- (010)-oriented B3PAsSb surface (#8), film thickness 5.1 Å: r2SCAN surface energy σ 1.5 J m⁻²